First-principles data

r2SCAN ΔSCF run on CuAu-I ordered In0.5Ga0.5As, V_As-V_Ga, In and Ga in alternate (001) planes (the real alloy is mostly random), charge 0, atom: As with 1 Ga at 2.43 Å and 2 In at 2.58 to 2.59 Å, 2.2 Å from the defect (remark: such values missed their lab check; one k-point can split like atoms by about 0.3 eV) finished: core-level As 3d binding-energy shift (relative to the perfect crystal) = -0.67 eV, initial-state part of the As 3d shift (relative to the perfect crystal) = -0.64 eV, final-state (screening) part of the As 3d shift (relative to the perfect crystal) = -0.03 eV
HSE06 ΔSCF run on HfO2/Ga-terminated GaAs(001), As atom (bonded to 4 Ga at 2.38 to 2.44 Å; 2.2 Å into the GaAs from the interface) in a stack (remark: atoms' shifts narrowly missed their lab check; one small model of the interface) finished: core-level As 3d binding-energy shift (relative to the mean line inside the GaAs) = -0.22 eV
PBEsol ΔSCF on r2SCAN geometries run on alpha-quartz SiO2 (P3221), As on Si's site next to F on O's site, charge 0, atom: As with 3 O at 1.75 to 1.79 Å, part of the defect (remark: such values missed their lab check) finished: core-level As 3d binding-energy shift (relative to As on Si's site at charge +1) = -3.15 eV
PBEsol ΔSCF on HSE06 geometries run on Al0.25Ga0.75As coherently grown on (001)-oriented GaAs, As atom (bonded to 4 Ga at 2.45 to 2.46 Å; 9.2 Å into the GaAs from the interface) in a stack (remark: atoms' shifts narrowly missed their lab check; one small model of the interface; the alloy is an ordered stand-in) finished: core-level As 3d binding-energy shift (relative to the mean line inside the GaAs) = 0.00 eV, initial-state part of the As 3d shift (relative to the mean line inside the GaAs) = 0.00 eV, final-state (screening) part of the As 3d shift (relative to the mean line inside the GaAs) = 0.00 eV
PBEsol ΔSCF on r2SCAN geometries run on gallium mononitride (GaN), As_N-H_i, charge -1, atom: As with 4 Ga at 2.26 to 2.30 Å, part of the defect (remark: such values missed their lab check) finished: core-level As 3d binding-energy shift (relative to As on Ga's site at charge +2) = -5.13 eV
HSE06 ΔSCF run on HfO2/In-terminated InAs(001), As atom (bonded to 4 In at 2.63 to 2.65 Å; 8.2 Å into the InAs from the interface) in a stack (remark: atoms' shifts narrowly missed their lab check; one small model of the interface) finished: core-level As 3d binding-energy shift (relative to the mean line inside the InAs) = 0.00 eV
HSE06 ΔSCF run on Al2O3/As-terminated In0.5Ga0.5As(001), As atom (bonded to 1 Ga at 2.47 Å, 1 As at 2.49 Å and 1 In at 2.65 Å; 2.3 Å from the defect's centre; 1.0 Å into the In0.5Ga0.5As from the interface) at a regular As-As bond with added H (charge +1; 1.4 Å into the In0.5Ga0.5As from the interface) in a stack (remark: atoms' shifts narrowly missed their lab check; one small model of the interface; the alloy is an ordered stand-in) finished: core-level As 3d binding-energy shift (relative to the mean line inside the In0.5Ga0.5As without the defect) = 0.41 eV
r2SCAN ΔSCF run on elemental silicon (Si), As_Si-As_Si, charge 0, atom: As with 3 Si at 2.35 Å, part of the defect (remark: such values missed their lab check; one k-point can split like atoms by about 0.3 eV) finished: core-level As 3d binding-energy shift (relative to As on Si's site at charge +1) = -1.45 eV, initial-state part of the As 3d shift (relative to As on Si's site at charge +1) = -1.25 eV, final-state (screening) part of the As 3d shift (relative to As on Si's site at charge +1) = -0.20 eV
HSE06 ΔSCF on r2SCAN geometries run on 4H-SiC (P63mc), As on Si's site next to interstitial N, 4H polytype, charge 0, on the Si site with 4 C at 1.89 to 1.90 Å, atom: As with 4 C at 1.88 to 1.93 Å, part of the defect (remark: such values missed their lab check) finished: core-level As 3d binding-energy shift (relative to As on Si's site at charge +1) = -0.79 eV
r2SCAN ΔSCF run on aluminium arsenide (AlAs), C_As center, charge -1, atom: As with 4 Al at 2.45 to 2.53 Å, 3.9 Å from the defect (remark: such values missed their lab check) finished: core-level As 3d binding-energy shift (relative to the perfect crystal) = -0.36 eV, initial-state part of the As 3d shift (relative to the perfect crystal) = -0.34 eV, final-state (screening) part of the As 3d shift (relative to the perfect crystal) = -0.02 eV
r2SCAN ΔSCF run on aluminium nitride (AlN), As_Al center, charge -2, atom: As with 3 N at 2.02 to 2.50 Å, part of the defect (remark: such values missed their lab check) finished: core-level As 3d binding-energy shift (relative to As on Al's site at charge +2) = -5.76 eV, initial-state part of the As 3d shift (relative to As on Al's site at charge +2) = -5.80 eV, final-state (screening) part of the As 3d shift (relative to As on Al's site at charge +2) = 0.04 eV
HSE06 ΔSCF on r2SCAN geometries run on gallium monoarsenide (GaAs), H_i-H_i, charge 0, atom: As with 4 Ga at 2.45 to 2.48 Å, 2.8 Å from the defect (remark: such values missed their lab check; one k-point can split like atoms by about 0.3 eV) finished: core-level As 3d binding-energy shift (relative to the perfect crystal) = -0.04 eV